DFT results

- ion-pair production in the gas phase (e + Ti(SiH<sub>3</sub>)Cl<sub>3</sub> → SiH<sub>3</sub>⁺ + TiCl<sub>3</sub>⁻ + e): CCSD(T)//ωB97X-D3(BJ) (remark: not checked against measurements; some of this molecule's thresholds have a large triples correction) 0 K thermochemical limit for the reaction 7.96 eV
- electron-impact fragmentation of VO(OH) gas into the cation V(OH)⁺ and the atomic anion O⁻: ωB97M-V//ωB97X-D3(BJ) (remark: not checked against measurements; unsure, as CCSD(T) disagrees) 0 K thermochemical limit for the reaction 11.58 eV
- the gas-phase dissociative ionization e⁻ + SiMe2(OH)2 → SiMe2(OH)⁺ + OH + 2 e⁻: B2GP-PLYP-D3(BJ)//ωB97X-D3(BJ) (remark: not checked against measurements) 0 K thermochemical limit for the reaction 11.81 eV
- gas-phase ion-pair formation e⁻ + SnH2Et2 → SnH2Et⁻ + C2H5⁺ + e⁻: B2GP-PLYP-D3(BJ)//ωB97X-D3(BJ) (remark: not checked against measurements) 0 K thermochemical limit for the reaction 9.08 eV
- gas-phase dipolar dissociation e⁻ + As<sub>2</sub>H<sub>4</sub> → AsH<sub>2</sub>⁺ + AsH<sub>2</sub>⁻ + e⁻, parent molecule: diarsane: ωB97M-V//ωB97X-D3(BJ) (remark: not checked against measurements) 0 K thermochemical limit for the reaction 10.09 eV
- gas-phase ion-pair formation e⁻ + B(iPr)Cl2 → B(iPr)Cl⁺ + Cl⁻ + e⁻: ωB97M-V//ωB97X-D3(BJ) (remark: not checked against measurements) 0 K thermochemical limit for the reaction 8.05 eV
- gas-phase reaction e + B(CF<sub>3</sub>)Cl<sub>2</sub> → B(CF<sub>3</sub>)Cl + Cl⁺ + 2e: B2GP-PLYP-D3(BJ)//ωB97X-D3(BJ) (remark: not checked against measurements) 0 K thermochemical limit for the reaction 18.05 eV
- reaction GaI<sub>3</sub>(g) + e⁻ → GaI<sub>2</sub>⁻(g) + I(g): B2GP-PLYP-D3(BJ)//ωB97X-D3(BJ) (remark: not checked against measurements) 0 K thermochemical limit for the reaction -0.27 eV